Computed values

| formula | space group | functional | remark | result |
|---|---|---|---|---|
| RbKFe2O4 | No. 216 | DFT (r2SCAN) | - | ΔHf -1.7 eV/atom |
| VB4N4 | No. 194 | DFT (r2SCAN) | - | magnetic moment 0.0 Bohr magnetons per atom |
| CN2S2Cl2 | No. 11 | r2SCAN+D4 | - | calculated Eg (direct) 1.07 eV |
| LiCo2F5 | No. 141 | r2SCAN+U | - | crystal density 3.51 g cm⁻³; E_hull (compound itself excluded from the hull) 84 meV per atom |
| Ru2TiGe | Fm-3m | DFT (r2SCAN) | - | average volume per atom 14 Å³ per atom |
| GaTeBr | Pnma | hybrid DFT (HSE06) | - | calculated band gap 3.0 eV |
| Ba2NdNbO6 (barium neodymium niobate) | No. 12 | PET-OMat corrected by r2SCAN, by heating in classical dynamics | - | transition temperature Ttr for the first symmetry change of the mean structure (MD, DFT-corrected interatomic potential) 262 K |
| K4V7SbO20 | Pc | r2SCAN+U | the magnetic order is undecided | magnetic moment 0.1 Bohr magnetons per atom |